Q: What does DFT-PBEsol give for HfZn3 [#139]?
A: The DOS within ~0.4 eV of EF is 0.319 states/eV per atom and the maximum zone-centre phonon frequency ω_max of the modelled cell is 214.7 cm⁻¹.

Q: What does HISS give for Ba2CdIn [#71]?
A: The DOS within ~0.4 eV of EF is 0.620 states/eV per atom.

Q: What does AM05 give for ordered PtAl0.75Ga0.25Ge [#215] (remark: doubtful)?
A: The DOS within ~0.4 eV of EF is 0.305 states/eV per atom.

Task: estimate the HISS result for Al4N2AsSb [Pmm2].
Answer: DOS within ~0.4 eV of EF 0.137 states/eV per atom

Q: What does DFT-PBEsol give for MgZn3Zr4Rh4 [I4mm]?
A: The DOS within ~0.4 eV of EF is 0.609 states/eV per atom, the polycrystalline shear modulus in the Voigt-Reuss-Hill approximation is 60.07 GPa, the E_Hill is 157.4 GPa, the maximum zone-centre phonon frequency ω_max of the modelled cell is 317.7 cm⁻¹, the excess enthalpy over a mechanical mixture of P4/nmm MgZrRh and P4/nmm ZnZrRh is -1.058 meV per atom and the νH is 0.310.

Task: estimate the DFT-r2SCAN result for V2Al5Zn [#65].
Answer: DOS within ~0.4 eV of EF 0.456 states/eV per atom, polycrystalline shear modulus in the Voigt-Reuss-Hill approximation 103.5 GPa, E_Hill 246.0 GPa, maximum zone-centre phonon frequency ω_max of the modelled cell 431.4 cm⁻¹, νH 0.189 and longitudinal acoustic velocity (polycrystalline average) 7.865 km s⁻¹

Q: What does DFT-r2SCAN give for Ta5NbN6 [#174] (remark: doubtful)?
A: The DOS within ~0.4 eV of EF is 0.093 states/eV per atom.

Q: What does DFT-PBEsol give for La2Ni2AsSb [Amm2]?
A: The DOS within ~0.4 eV of EF is 0.582 states/eV per atom and the maximum zone-centre phonon frequency ω_max of the modelled cell is 261.5 cm⁻¹.

Q: What does DFT-r2SCAN give for ZrTi3Mo6Cr2 [R3m]?
A: The DOS within ~0.4 eV of EF is 0.632 states/eV per atom.

Q: What does DFT-r2SCAN give for Sr2AgAl [C2]?
A: The DOS within ~0.4 eV of EF is 0.744 states/eV per atom.

Task: estimate the AM05 result for SnPbC2Si8 [P1].
Answer: DOS within ~0.4 eV of EF 0.157 states/eV per atom

Q: What does r2SCAN+SOC give for TaVN2 [#150]?
A: The DOS within ~0.4 eV of EF is 0.265 states/eV per atom.

Task: estimate the DFT-PBEsol result for ordered Co2NiAl1.5In1.5 [#139].
Answer: DOS within ~0.4 eV of EF 0.601 states/eV per atom, spin polarisation near the Fermi level 5.40 %, polycrystalline shear modulus in the Voigt-Reuss-Hill approximation 55.30 GPa, E_Hill 149.0 GPa, maximum zone-centre phonon frequency ω_max of the modelled cell 292.9 cm⁻¹ and largest single-site spin moment (m_max) 0.456 Bohr magnetons

Task: estimate the TM result for Mn2FeOsSi8 [#139].
Answer: DOS within ~0.4 eV of EF 0.439 states/eV per atom

Q: What does DFT-PBEsol give for CaLa2SnN [#123]?
A: The DOS within ~0.4 eV of EF is 0.485 states/eV per atom.

Task: estimate the HISS result for Sc4TiVNi6 [C2/m].
Answer: DOS within ~0.4 eV of EF 0.404 states/eV per atom

Task: estimate the r2SCAN+D3(BJ) result for Au2Ag8InSb [C2/m] (at 5 GPa) (remark: doubtful).
Answer: DOS within ~0.4 eV of EF 0.226 states/eV per atom

Task: estimate the WC result for AuAgSn4 [#123].
Answer: DOS within ~0.4 eV of EF 0.476 states/eV per atom

Q: What does DFT-PBEsol give for Hf2GeAs3 [#115] (remark: doubtful)?
A: The DOS within ~0.4 eV of EF is 0.344 states/eV per atom.

Q: What does DFT-PBEsol give for CaAu5 [#216]?
A: The DOS within ~0.4 eV of EF is 0.348 states/eV per atom.

Q: What does r2SCAN-L give for LaRh2NiB [P4/mmm]?
A: The DOS within ~0.4 eV of EF is 0.252 states/eV per atom.

Task: estimate the DFT-r2SCAN result for ordered Pt4NiZn0.5Hg0.5 [#139].
Answer: DOS within ~0.4 eV of EF 0.672 states/eV per atom, spin polarisation near the Fermi level -23.88 % and largest single-site spin moment (m_max) 1.077 Bohr magnetons

Q: What does HISS give for antiperovskite tetramanganese nitride?
A: The DOS within ~0.4 eV of EF is 0.495 states/eV per atom, the spin polarisation near the Fermi level is -76.41 % and the largest single-site spin moment (m_max) is 4.213 Bohr magnetons.
Experimentally, it has an ordered moment of 3.9 μB (for Mn, corner Mn site).

Task: estimate the DFT-r2SCAN result for La3Y3InGa2Ge3 [#5].
Answer: DOS within ~0.4 eV of EF 0.673 states/eV per atom, maximum zone-centre phonon frequency ω_max of the modelled cell 184.9 cm⁻¹ and excess enthalpy over a mechanical mixture of Amm2 LaYGaGe and Amm2 LaYInGe 5.450 meV per atom

Q: What does DFT-HSE06 give for SrCaRh3Zn [#160]?
A: The DOS within ~0.4 eV of EF is 0.417 states/eV per atom, the maximum zone-centre phonon frequency ω_max of the modelled cell is 231.2 cm⁻¹ and the excess enthalpy over a mechanical mixture of R-3m Sr2Rh3Zn and R-3m Ca2Rh3Zn is 8.887 meV per atom.

Task: estimate the rev-vdW-DF2 result for Ba2Sr2InGa3Al4 [I4mm] (+4.5% shear strain between [110] and [001]).
Answer: DOS within ~0.4 eV of EF 0.366 states/eV per atom

Q: What does DFT-r2SCAN give for BeAg2GeTe4 [#121]?
A: The DOS within ~0.4 eV of EF is 0.248 states/eV per atom and the maximum zone-centre phonon frequency ω_max of the modelled cell is 435.5 cm⁻¹.

Q: What does optB88-vdW give for platinum(IV) selenide [#12]?
A: The DOS within ~0.4 eV of EF is 0.260 states/eV per atom.

Q: What does DFT (LDA) give for HfTa2Nb2 [#2]?
A: The DOS within ~0.4 eV of EF is 1.362 states/eV per atom.

Q: What does SCAN+rVV10 give for Fe6Co4NiPd [#12]?
A: The DOS within ~0.4 eV of EF is 0.671 states/eV per atom, the spin polarisation near the Fermi level is -62.86 % and the largest single-site spin moment (m_max) is 3.005 Bohr magnetons.

Q: What does r2SCAN+SOC give for Nb3CuAu2Zn6 [#65]?
A: The DOS within ~0.4 eV of EF is 0.382 states/eV per atom.

Task: estimate the SCAN result for Hf2Ta3VC6 [#164].
Answer: DOS within ~0.4 eV of EF 0.309 states/eV per atom